| Crystal | Symmetry | Theory | Remark | Formation energy [eV/atom] | measured |
|---|---|---|---|---|---|
| rock salt VC | - | DFT-PBEsol | - | -0.51 | formation enthalpy = -101 kJ/mol (298 K) |
| skippenite (Bi2Se2Te) | R-3m | rev-vdW-DF2 | - | -0.30 | formation enthalpy = -128 kJ/mol |
| Co3Ta2Si4 | P-3m1 | DFT (LDA) | doubtful: it includes the strain energy of another functional's geometry | -0.42 | - |
| ordered W0.75Mo0.25O3 | Pmm2 | WC | doubtful: it includes the strain energy of another functional's geometry | -2.13 | - |
| WSi2 | Fddd | DFT-PBE | - | 0.03 | WSi2 (I4/mmm): formation enthalpy = -91.8 kJ/mol |
| Sn3Ge4Te7 | C2/m | optB86b-vdW | doubtful: it includes the strain energy of another functional's geometry | -0.20 | - |
| CuSiO3 | Pmn2_1 | DFT-PBE | - | -1.66 | - |
| Y2ScGaN4 | R3m | DFT-PBE | doubtful: it includes the strain energy of another functional's geometry | -1.25 | - |
| ordered Ga0.6Al0.4As0.8Sb0.2 | R3m | r2SCAN+D4 | - | -0.43 | - |
| paraelectric LiNbO3 | - | WC | doubtful: it includes the strain energy of another functional's geometry | -2.66 | LiNbO3 (R3c): formation enthalpy = -1338 kJ/mol |
| NiAs | F-43m | DFT-PBEsol | - | 0.08 | NiAs (P63/mmc): formation enthalpy = -0.38 eV/atom (298.15 K) |
| MgSn4O5 | P6_3mc | SevenNet-l3i5 (machine-learned potential) | doubtful: it relaxed to a cell whose proportions differ from the given one's by over 8% | -1.28 | - |